DFT results

B3 AlSb / PBEsol / ρ: 4.209 g/cm³ / ⟨d_NN⟩: 2.671 angstrom / length of lattice vector a: 6.169 angstrom / d_min(Al–any atom): 2.671 angstrom; vs expt.: density = 4.25 g/cm³ (zincblende), a = 6.136 Å (zincblende, 298 K)